Calculated properties

Formula	Symmetry	System	Functional	Remark	Result
oxygen vacancy near the a-Al₂O₃/a-In₃GaZn₂O₈ interface	-	1.3 Å into the amorphous In3GaZn2O8 from interface 1, total charge +1, reaction: H in the O vacancy → the vacancy + H on a nearby anion	HSE06 + transition-state theory with a kT/h prefactor	one path at one site in one model; not checked against measurements	log10(k_forward [s⁻¹]), ZPE included, at 125 °C -3.9; log10(k_forward [s⁻¹]), ZPE included, at 400 °C 3.2; log10 of the backward rate constant in s⁻¹, including ZPE correction, at 125 °C 2.1; log10 of the backward rate constant in s⁻¹, including ZPE correction, at 400 °C 6.8
Zr(NEtMe)4 adsorbed on Mo(110), with half a layer of O in threefold hollows (2×1)	-	associative (non-dissociative) adsorption at 0.55 nm⁻²	r2SCAN+rVV10	at best metastable, as a reacted form is lower in r2SCAN+rVV10	net Bader charge of the adsorbate 0.41 e; Δφ upon adsorption -1.17 eV
In-doped wurtzite Al₀.₆₇Sc₀.₃₃N with In on 12.5% of cation sites	-	cell and ions relaxed to zero stress, single Al₂₆Sc₁₆In₆N₄₈ SQS cell	DFT-PBEsol	-	basal-plane static dielectric constant at fixed strain 10.42; ε∥(0) for E ∥ c at fixed strain 14.10
Nb₂OsB₂	P4/mnc	r2SCAN-relaxed structure	PBEsol + Boltzmann transport with a constant mean free path	the same calculation in r2SCAN missed its lab check	apparent carrier density 1/(e·abs(⟨RH⟩)) at 295 K 3.89 ×10²² cm⁻³; Hall mobility at 295 K divided by the mean free path in nm 0.928 cm²/(V s)
α-cristobalite SiO₂(101) surface with 4.9 single silanol groups per nm²	-	surface O atom (bonded to Si, and to Hf of the adsorbate; 0.4 Å below the adsorbate-free surface's top heavy atom) beside the adsorbed product of the step O-Hf(NEtMe)3* + H → O-Hf(NEtMe)2(NMeCHMe)* + H2 (earlier: Hf(NEtMe)4 binds at O-H and loses NEtMe as HNEtMe), adsorbed at an areal density of 0.61/nm²	r2SCAN on r2SCAN+rVV10 geometries	the product may have lower forms	net Bader charge of the oxygen atom in the ground state -1.49 e; Bader charge on O in the core-hole state, including the charge of the hole -0.85 e
gas-phase dissociative electron attachment e⁻ + TiCl(OMe)3 → TiCl(OMe)2 + OCH3⁻	-	-	B2GP-PLYP-D3(BJ)//ωB97X-D3(BJ)	not checked against measurements	thermodynamic threshold energy at 0 K 2.66 eV
WSi₂ (tungsten disilicide)	I4/mmm	C11b crystal, shear plane (001), shear direction [100], cell otherwise free to relax	DFT-r2SCAN	-	relative volume change at 21% shear strain 3.2 %
Pd2Al3	P-3m1	Pd on Al's site paired with one Al vacancy	DFT-PBEsol	the same calculation in r2SCAN missed its lab check on diffusion in compounds; its lowest form is 2 × Al vacancy plus Pd interstitial; a lower path may exist	in-plane migration energy Em (⊥ c) 1.12 eV; activation energy for diffusion in the basal plane (formation + migration), stoichiometric crystal at 300 °C 5.37 eV; basal-plane migration barrier relative to the lowest metastable state on the path 0.82 eV; ETS for migration within the ab plane, with the unreconstructed defect as the energy zero 0.91 eV; migration energy along the c axis 1.12 eV; defect formation energy plus migration barrier along the c axis, stoichiometric crystal at 300 °C 5.37 eV
reaction MnO₃Cl(g) + e⁻ → MnO₂Cl(g) + O⁻(g)	-	-	CCSD(T)//ωB97X-D3(BJ)	not checked against measurements; some of this molecule's thresholds have a large triples correction; a ground state's spin is unsure; spin-contaminated	thermodynamic threshold energy at 0 K 2.35 eV
amorphous HfO₂ surface bearing 6.7 OH groups per nm²	-	reaction HCOOH → O2CH* + H* (by O-H scission), surface cell area 1.19 nm², p = 10 Pa	transition-state theory on r2SCAN+rVV10	this method missed its lab check on sticking probabilities; one patch of a glass that a learned potential made; other bonds change too; the product can fall back, so it assumes a further step that takes 1 s; the saddle may be that of another motion; with estimated vibrations	log10 of the net rate per site in s⁻¹ at 150 °C, ignoring competing reactions 3.6; log10 of the net rate per site in s⁻¹ at 250 °C, ignoring competing reactions 1.6; log10 of the net rate per site in s⁻¹ at 350 °C, ignoring competing reactions -0.8; log10 of the net rate per site in s⁻¹ at 450 °C, ignoring competing reactions -2.6
B on the Si sublattice at the Σ3 (112)[1-10] symmetric tilt GB of CaF2-type CoSi₂	-	Si-site substitution, d = 1.2 Å from the GB plane, GB area per solute 1.04 nm²	DFT-r2SCAN	not checked against measurements	segregation energy from substitutional solution in the CoSi₂ bulk (negative when the solute is bound) -0.94 eV
pair of neutral Nb and Sn atoms in vacuum	-	lowest state found, referenced to the free atoms	scalar-relativistic PBE0	not checked against measurements	interatomic potential energy U(r) at r = 0.8 Å 592.5 eV; interatomic potential energy U(r) at r = 0.9 Å 365.1 eV; interatomic potential energy U(r) at r = 1 Å 235.0 eV; interatomic potential energy U(r) at r = 1.1 Å 155.7 eV; interatomic potential energy U(r) at r = 1.2 Å 104.4 eV; interatomic potential energy U(r) at r = 1.3 Å 70.32 eV
amorphous InGaZnO4 (cooled at 3 K/ps)	-	O atom (bonded to 1 Ga and 3 Zn; 3.45 Å from the defect) at an O vacancy holding two H (charge +2; as one H on metal and a hydroxyl; the missing O was bonded to 2 In and 1 Zn; nearest metals In at 2.1 Å, Zn at 2.1 Å, In at 2.2 Å, Ga at 2.9 Å and Zn at 3.4 Å)	DFT-r2SCAN	not checked against measurements; a learned potential made the glass; without the cell's charged background, about 0.2 eV higher per unit of positive charge; with the core hole its sign may differ	initial-state chemical shift of the O 1s binding energy from its mean in the defect-free film 0.65 eV; ΔEB(O 1s, initial state) with respect to the same site in the defect-free cell -0.06 eV
Ru/Ag(2 ML)/Ru(0001) with the overlayer pseudomorphic, single adatom	-	-	transition-state theory on r2SCAN+rVV10	not checked against measurements; the adatom is metastable, as it's lower once it enters or rearranges the surface; the added element's arrangement is assumed; the prefactor is assumed, and may be tenfold off; only a scale, as the barrier is under 3 kT	rate constant k_hop(25 °C) per path, easiest direction 1.4e+12 s⁻¹; rate constant k_hop(100 °C) per path, easiest direction 2.4e+12 s⁻¹; rate constant k_hop(250 °C) per path, easiest direction 4.7e+12 s⁻¹; rate constant k_hop(400 °C) per path, easiest direction 7.3e+12 s⁻¹
amorphous oxide with a metal composition of In:Ga:Zn = 5:1:3	-	O atom (neighbours Ga at 1.85 Å (which has 4 O), Zn at 1.97 Å (4 O), In at 2.24 Å (6 O), Zn at 2.47 Å (4 O)), undefected host, quenched structure no. 2, broadening width 1 eV, energies corrected to reproduce the experimental peak in ZnO	LAK with a full core hole on r2SCAN geometries	such values missed their lab check; a learned potential made the glass	photon energy at which the O K-edge absorption cross section first reaches 0.25 Mb 531.94 eV; normalized first moment of the O K-edge XAS spectrum over 528–548 eV 538.10 eV; X-ray absorption peak energy Ep (O K edge, 1st of 2 peaks) 534.1 eV; absorption peak position E_peak at the O K edge (peak 2 of 2) 537.1 eV
clean Cu(100)	-	ordered monolayer of the phosphonic acid C18H39O3P (R-PO(OH)2 → RPO3H* + ½ H2, R = octadecyl), surface density 4.51 molecules per nm², 2 in each cell	optB88-vdW on rev-vdW-DF2 geometries	not checked against measurements	reaction energy per molecule relative to the uncoated surface and gas-phase molecules (negative = favorable) -3.99 eV
reaction Al(CH3)3(g) + RuO4(g) → RuAl(s) + 3/2 C2H6(g) + 2 O2(g)	-	-	rev-vdW-DF2	this method missed its lab check, putting depositions too far uphill	electronic contribution to the reaction energy 1.10 eV; ΔrG at 200 °C, pi = 1 bar for every gas 0.50 eV; ΔrG at 300 °C, pi = 1 bar for every gas 0.35 eV; ΔrG at 400 °C, pi = 1 bar for every gas 0.22 eV
bare C54 TiSi₂(001) surface	-	reaction Ru(chd)(CO)3 → Ru(chd)(CO)2* + CO* (with further changes of bonds; Ru(chd)(CO)3 = tricarbonyl(1,3-cyclohexadiene)ruthenium), surface cell area 1.57 nm², p = 10 Pa	transition-state theory on optB88-vdW//r2SCAN+rVV10	r2SCAN+rVV10 missed its lab check on sticking probabilities; includes a rearrangement of the surface; other bonds change too; the adsorbed molecule has a nearly broken bond; the slab has a lower form; with estimated vibrations	log10 of the net rate per site in s⁻¹ at 150 °C, ignoring competing reactions 4.0; log10 of the net rate per site in s⁻¹ at 250 °C, ignoring competing reactions 4.1; log10 of the net rate per site in s⁻¹ at 350 °C, ignoring competing reactions 3.9; log10 of the net rate per site in s⁻¹ at 450 °C, ignoring competing reactions 3.8
reaction Ru(chd)(CO)3(g) + 3 [AlH(CH3)2]2(g) → RuAl6(s) + chd(g) + 3 CO(g) + 6 CH3(g) + 6 CH4(g)	-	chd: 1,3-cyclohexadiene	r2SCAN+rVV10//rev-vdW-DF2	this method missed its lab check, putting depositions too far uphill	electronic contribution to the reaction energy 8.21 eV; ΔrG at 200 °C, pi = 1 bar for every gas 0.53 eV; ΔrG at 300 °C, pi = 1 bar for every gas -0.97 eV; ΔrG at 400 °C, pi = 1 bar for every gas -2.45 eV
clean Rh(111)	-	C atom (in C6H5CoO; bonded to H, 2 C and Co; one of 5 alike) of the adsorbed product of the step CoCp(CO)2 → Co(C5H5)(CO)* + CO*, adsorbed at an areal density of 1.01/nm²	RPBE ΔSCF on r2SCAN+rVV10 geometries	its lab check passed, but had no case like this; the product may have lower forms; a charge-transfer final state, so the main line may lie higher	binding energy Eb of the carbon 1s level with respect to the Fermi energy after calibration to one experimental line 284.26 eV
chd adsorbed on Si-terminated tetragonal MoSi2(112)	-	chd: 1,3-cyclohexadiene	rev-vdW-DF2	-	nearest surface Si distance from adsorbate C 1.98 Å; longest C-C bond length in the adsorbate 1.55 Å
single Cr adatom on freestanding single-layer h-BN with an B-centred tetravacancy (central B and its three neighbours removed)	-	adsorbed state, 68-atom supercell of the sheet	r2SCAN+rVV10	-	highest occupied eigenvalue aligned to the electrostatic vacuum potential on the atom's side -2.98 eV; lowest unoccupied level relative to vacuum on the atom side -2.61 eV
HF adsorbed on N-precovered Ir(211) with 3.7 N atoms per nm²	-	1.09 nm² surface supercell	RPBE//rev-vdW-DF2	the same calculation in rev-vdW-DF2 missed its lab check on clean surfaces	E_ads (negative if bound) -0.03 eV; change in adsorbate binding energy from the clean surface (positive = weakened, negative = strengthened) 0.00 eV
orthorhombic nickel monosilicide	Pnma	Co_Ni	DFT-r2SCAN	not checked against measurements	lowest principal elastic dipole moment (positive sign: defect expands the lattice) -1.8 eV; middle principal value of the elastic dipole tensor Pij (positive = expands the crystal) -1.8 eV; largest eigenvalue of the defect force-dipole tensor (positive when the defect expands the lattice) 0.1 eV
pyridine adsorbed on Si(111), with one H on each top Si atom	-	associative (non-dissociative) adsorption at 0.87 nm⁻²	HSE06-D3//r2SCAN+rVV10	not checked against measurements	adsorption energy E_ads (negative = exothermic) -0.40 eV
amorphous Al2O3	-	reaction Al-O + H2S → Al-SH + H-O of one molecule with one Al-O bond, at one 1.75 Å bond picked as typical, with the attacked Al bonded to 4 O, and the leaving O to 3 Al at angles of 123° and 132° to the bond	transition-state theory on r2SCAN+rVV10	not checked against measurements; a learned potential made the glass; other bonds change too; may be several orders of magnitude too high; the search is unsure in glasses with a metal; the attacked bond doesn't fully break; no tunnelling or back reaction	log10 of the reaction rate per bond in s⁻¹ at 25 °C, in equilibrium with the gas at 1 bar -69.4
5-layer stack of BN in Ab Bc Ab Ca Ab stacking	-	stacking listed bottom to top, anions in uppercase	r2SCAN+rVV10	not checked against measurements	ΔV (electrostatic potential averaged over atomic sites, layer 2 − layer 1, counted from the bottom) 139.0 mV; electron transfer into layer 2 from the underlying layer 1 -3.29 ×10¹² cm⁻²; ΔV (electrostatic potential averaged over atomic sites, layer 3 − layer 2, counted from the bottom) -118.4 mV; electron transfer into layer 3 from the underlying layer 2 3.22 ×10¹² cm⁻²; ΔV (electrostatic potential averaged over atomic sites, layer 4 − layer 3, counted from the bottom) -122.6 mV; electron transfer into layer 4 from the underlying layer 3 3.26 ×10¹² cm⁻²
amorphous silicon nitride with 20 at.% incorporated H (SiN:H, simulated as Si₄₄N₆₂H₂₆)	-	one Xe atom, at the bottleneck of one cell, in a ring of 7 Si and 7 N atoms, centered 1.38 Å from the nearest atom of the unperturbed glass, shortest contact Xe–H 2.28 Å	rev-vdW-DF2 on r2SCAN+rVV10 geometries	not checked against measurements; the glass is a bond-switching model; bonds of the glass change; counted from a lower form of the glass	Ea for diffusion (highest transition state on the easiest route through the glass vs. the most stable site) 5.33 eV
non-polar orthorhombic (Pbcn) HfO2 with Ce on 6.25% of the cation sites	-	clamped to the polar phase's (001) plane at +2% biaxial strain, in its own lowest orientation, one quasi-random Hf30Ce2O64 cell	HSE06 on r2SCAN+rVV10 geometries	not checked against measurements	theoretical Eg (counting any defect levels) 3.81 eV
Mo2 cluster adsorbed on monolayer WSe₂	-	unreacted on the surface	r2SCAN+rVV10	this method missed its lab check; rests on an intact structure that is metastable against reacting with the surface	energy of the heaped or upright form less the flat-lying form 0.11 eV
amorphous In-Ga-Zn oxide (In:Ga:Zn = 4:2:3)	-	Zn atom (bonded to 5 O at 1.95 to 2.19 Å), defect-free, quenched sample 1	DFT-r2SCAN	such values missed their lab check; a learned potential made the glass	⁶⁷Zn C_Q -12.8 MHz; electric-field-gradient (EFG) asymmetry η 0.64
a-In-Ga-O (In:Ga = 1:2) containing an H_i defect	-	180-atom supercell, sample 2	DFT-r2SCAN	a learned potential made the glass; not checked against measurements	arithmetic mean of the energies at all O sites, relative to the lowest-energy form found, at charge +1 0.79 eV; energy scatter (1σ) over all O sites, charge +1 0.41 eV